Calculated properties

* orthorhombic MnMoO₄ [No. 65], +0.5% biaxial strain in the (010) plane: LDA distance from molybdenum to the furthest atom in its first coordination sphere 1.980 Å, out-of-plane strain normal to (010) -0.196 %
* orthorhombic ordered W₀.₂₅Mo₀.₇₅S₂ [No. 44], -1.5% biaxial strain in the (010) plane: PBE+D3(BJ) distance from molybdenum to the furthest atom in its first coordination sphere 2.395 Å, out-of-plane strain normal to (010) 0.525 %
* monoclinic Ti₄CrMoN₆ [No. 12], +2.4% uniaxial strain along [100]: PBEsol distance from molybdenum to the furthest atom in its first coordination sphere 2.193 Å, mean transverse normal strain -0.676 %
* Mo3CrN4 [P2/m], +1% biaxial strain in the (001) plane: PBEsol (remark: doubtful) distance from molybdenum to the furthest atom in its first coordination sphere 2.194 Å, out-of-plane strain normal to (001) -0.533 %
* Mo3ReS8 [Pmm2], -1.5% biaxial strain in the (010) plane: PBE+D3(BJ) distance from molybdenum to the furthest atom in its first coordination sphere 2.428 Å, out-of-plane strain normal to (010) 0.671 %
* orthorhombic NbW₂MoSe₈ [No. 25]: PBE+D3(BJ) distance from molybdenum to the furthest atom in its first coordination sphere 2.541 Å
* WMoO5 [Amm2]: PBE distance from molybdenum to the furthest atom in its first coordination sphere 2.215 Å
* WMoSTe2Se [Pmn21], +1.2% biaxial strain in the (010) plane: PBE+D3(BJ) distance from molybdenum to the furthest atom in its first coordination sphere 2.726 Å, out-of-plane strain normal to (010) -0.543 %
* orthorhombic NbW₂Mo₃ [No. 35]: r²SCAN distance from molybdenum to the furthest atom in its first coordination sphere 3.230 Å
* orthorhombic MoFe₂B₄ [No. 71], -0.75% uniaxial strain along [001]: PBEsol distance from molybdenum to the furthest atom in its first coordination sphere 2.442 Å, mean transverse normal strain 0.202 %
* orthorhombic MoCoSi [No. 38]: PBEsol distance from molybdenum to the furthest atom in its first coordination sphere 2.916 Å
* orthorhombic Mo₂C, +1% biaxial strain in the (001) plane: PBE distance from molybdenum to the furthest atom in its first coordination sphere 2.139 Å, out-of-plane strain normal to (001) -0.798 %